[HSE06 hybrid DFT] BeCu₂BrCl₃ (Cm): min. Be–1NN distance = 2.020 angstrom, distance from beryllium to the furthest atom in its first coordination sphere = 2.206 angstrom